Simulation summary

* AlN, defect pair of zinc substituting for aluminum and gallium substituting for aluminum, charge 0, spin 1/2, about Cs symmetry, nucleus: N with 2 Al at 1.85 Å, 1 Ga at 1.95 Å and 1 Zn at 1.96 Å, 3.23 Å from the atom with the most spin: HSE06 hybrid DFT a_iso(¹⁴N) 3.68 MHz, ¹⁴N anisotropic hyperfine constant b (A∥ = a + 2b) 3.99 MHz, e²Qq/h (¹⁴N) 1.51 MHz, η_EFG 0.69, integrated spin magnetization in the atom's Voronoi volume 0.075 electrons, net s-electron spin within the atom's projector augmented-wave sphere 0.002 electrons
* hexagonal BN, magnesium substituting for boron, at the measured lattice, charge 0, spin 1/2, about C1 symmetry, nucleus: N with 2 B at 1.39 to 1.41 Å and 1 Mg at 1.93 Å, 2.72 Å from the atom with the most spin: PBEsol on HSE06 geometries a_iso(¹⁴N) 20.9 MHz, ¹⁴N anisotropic hyperfine constant b (A∥ = a + 2b) 10.8 MHz, e²Qq/h (¹⁴N) -1.76 MHz, integrated spin magnetization in the atom's Voronoi volume 0.214 electrons
* GaN, defect pair of lithium substituting for gallium and indium substituting for gallium, charge -1, spin 1/2, about Cs symmetry, nucleus: N with 3 Ga at 1.94 Å and 1 Li at 2.36 Å, with the most spin: r2SCAN on HSE06 geometries (remark: in a test radical the isotropic part was over 25% off the all-electron value) a_iso(¹⁴N) 49.0 MHz, ¹⁴N anisotropic hyperfine constant b (A∥ = a + 2b) 32.8 MHz